Simulation summary

Q: What does r2SCAN meta-GGA give for scandium tantalate [I-4m2]?
A: The dω/dP of the highest-frequency Γ-point mode is 2.73 cm⁻¹ per GPa, the Grüneisen constant of the highest-wavenumber vibration at the Brillouin zone centre is 0.69, the pressure slope dν/dP of the highest-wavenumber Raman band is 2.73 cm⁻¹ per GPa, the min. mode Gruneisen parameter at Γ (wavenumbers over 50 cm⁻¹) is -1.85, the bulk modulus under hydrostatic pressure is 173 GPa and the maximum zone-center phonon frequency without the nonanalytic correction is 685 1/cm.

Task: estimate the r2SCAN meta-GGA result for VNi2Ir [Pmmn].
Answer: formation energy -0.33 eV atom⁻¹

Task: estimate the r2SCAN, of the electrons alone result for zuktamrurite (iron diphosphide).
Answer: refractive index (RI) 4.285 and optical birefringence 0.366

Task: estimate the r2SCAN meta-GGA result for SrIrN [P42/mmc].
Answer: ρph(300 K) along the best-conducting direction (r2SCAN) 2.99 μΩ·cm, r2SCAN electrical resistivity anisotropy ratio (max/min) 19.78, phonon-limited resistivity at 77 K from the Ziman formula (r2SCAN) 0.51 μΩ·cm, r2SCAN relative temperature coefficient of the electron-phonon resistivity, d(ln ρ)/dT, at room temperature 0.50 % per K, electron mean free time in the Drude model at room temperature 36.5 fs and r2SCAN plasma frequency 5.53 eV

Task: estimate the r2SCAN meta-GGA result for CsSrF3 [Pm-3m].
Answer: volume per atom 21.6 Å3/atom

Q: What does r2SCAN meta-GGA give for GaAl4 [Cmcm]?
A: The calculated Eg is 0.00 eV.

Task: estimate the r2SCAN meta-GGA result for Rb2BaCeO4 [C2/m].
Answer: clamped-ion permittivity ε∞ computed with the r2SCAN functional 3.70

Task: estimate the DFT-LDA result for Na3NiGe3 [Cmcm].
Answer: formation energy -0.17 eV atom⁻¹

Q: What does r2SCAN+rVV10 give for MgCd4Se5 [I-4]?
A: The volume per atom is 27.9 Å3/atom.

Q: What does r2SCAN meta-GGA give for potassium tetrahydroborate [P63mc]?
A: The formation energy is -0.44 eV atom⁻¹.
When KBH4 (Fm-3m) is measured, the formation enthalpy is -227.4 kJ/mol (298 K).

Task: estimate the r2SCAN+rVV10 result for K2SnGeH6 [Pm].
Answer: theoretical density 2.65 g/cm^3, signed distance to the hull of all other phases (positive above) 25 meV per atom and cohesive energy of the solid 2.49 eV atom⁻¹

Task: estimate the r2SCAN+rVV10 result for Ge2HBr·2H2O [Cm].
Answer: electron DOS mass 0.35 m₀, lightest principal electron mass 0.06 m₀, energy of the next band above the CBM at the same k-point, relative to the CBM 2.26 eV, DOS effective mass md* for holes 1.78 m₀, hole effective mass in the lightest direction 0.35 m₀ and splitting between the top two valence bands at the VBM 0.01 eV

Q: What does r2SCAN meta-GGA give for D019 Ni3Sn?
A: The r2SCAN resistivity of a square wire of width 8 nm at room temperature is 13.9 μΩ·cm.

Task: estimate the r2SCAN, for the best-conducting or the mean polarisation result for SrPtSb [P-6m2].
Answer: photon energy for an interband contribution of 1 to the imaginary permittivity (light polarized along the best-conducting direction or polarization-averaged) 0.87 eV and lowest plasmon energy for the most conductive or the average polarisation 3.32 eV

Q: What does r2SCAN meta-GGA give for Na3AsS4 [P-421c]?
A: The formation energy is -0.93 eV atom⁻¹.

Task: estimate the the learned potential PET-MAD, at its own relaxed structure and not DFT's result for Zr4PSBr4 [P-3m1].
Answer: MLIP-relaxed volume 23.99 Å3/atom, MLIP formation energy (MLIP-relaxed structures) -1.616 eV atom⁻¹ and MLIP energy above competing phases (MLIP-relaxed structures) 26 meV per atom